Computed values

tetragonal MnFe2CoNi2 (P4/mmm) was studied in GGA-PBEsol, where its electronic DOS in a window of about ±0.2 eV centered on the Fermi energy equals 1.359 states/eV per atom, its spin polarisation in the vicinity of the Fermi level equals 15.62 %, its GH equals 107.6 GPa, its polycrystalline Young's modulus (Hill) equals 269.8 GPa, its elastic stiffness coefficient c11 equals 363.9 GPa and its elastic stiffness coefficient c12 equals 31.21 GPa.
Within HSE, a (1 0 0) slab of tetragonal Rb2MgCl2Br2 (I4/mmm) (10.0 Å thick film) is found to have an average nearest-neighbour interatomic distance of 2.782 Å, a slab thickness d between the centres of the outermost atoms of 7.845 Å and a shortest interatomic distance of 2.447 Å.
Within r²SCAN, a neutral sulfur vacancy (VS) in hexagonal MgZnSSe (P6_3mc) (32-atom supercell, referenced to the pure elements) is found to have a defect formation energy of 4.3 eV.
tetragonal Y3Cu2Au (P4/mmm) was studied in PET-MAD-S 1.6 (machine-learned potential), where its elastic stiffness coefficient c44 equals 31.95 GPa, its ν (Hill average) equals 0.310, its isotropic aggregate VP equals 3.933 km/s, its transverse elastic wave velocity in the polycrystal equals 2.065 km/s and its elastic Debye temperature θD equals 246.9 K.